DFT results

| Formula | Symmetry | Case | Theory | Remark | Result |
|---|---|---|---|---|---|
| Mn5Fe | Cmmm, #65 | (0 1 0)-oriented surface | DFT-r2SCAN | on (010), nearest to Mn | barrier to splitting adsorbed H2O in r2SCAN 0.32 eV; transition-state energy for splitting H2O in r2SCAN -0.127 eV |
| BeHgGe2As4 | I-4 | - | DFT-r2SCAN | - | net magnetic moment 0.00 μB/atom |